Simulation summary

HSE06 on r2SCAN geometries predicts that an O atom (bonded to 3 In and 2 Zn; to 1 In and 2 Zn without the defect; 3.71 Å from the defect) at interstitial H (charge +1; as a hydroxyl; nearest metals Ga at 2.4 Å, Zn at 2.5 Å, Zn at 2.6 Å, In at 2.9 Å and Zn at 2.9 Å) in amorphous InGaZnO$_{4}$ quenched at 270 K/ps (remark: such values missed their lab check; a learned potential made the glass; includes a lasting rearrangement of the glass) has a ¹⁷O quadrupolar coupling constant C_Q of -2.17 MHz.